Computed values

DFT (PBEsol) gives La2FeAlO6 (I4/m) ((001)-plane biaxial strain: +3%, cell clamped out of plane) (remark: not the ground state) a direction-averaged in-plane stress σ_ip (positive for tension) of 10.21 GPa.
hybrid DFT (HSE06) gives Y2Al2Se (R-3m) (on the lattice of Y2Ga2Se) a calculated bandgap energy of 0.00 eV.
DFT (r2SCAN) gives ScTi2B4 (Immm) a bulk resistivity at room temperature of 15.8 μΩ cm.
hybrid DFT (HSE06) gives CsSnFBr2 (P21/m) (remark: without LO-TO splitting) a highest Γ-point phonon frequency of 449 cm⁻¹.
LDA (VWN) predicts that Ru2B3 (P63/mmc) has a N(E) within ~0.2 eV of E_F of 0.190 states/eV per atom.
hybrid DFT (HSE06) gives Ti3VC2Si2 (P3m1) a formation enthalpy of -0.84 eV/atom.
DFT (PBEsol) predicts that Mo (molybdenum) (Fddd) has a speed of sound (shear waves, polycrystal) of 2.842 km s⁻¹ and an elastic-constant Debye temperature T_D of 381.1 K. When Mo (bcc, Im-3m) is measured, the transverse speed of sound is 3350 m/s, or 3.35 km/s and the Debye temperature is 380 K (298 K).
hybrid DFT (HSE06) gives Zn6Se2TeS3 (P1) a calculated bandgap energy of 2.56 eV.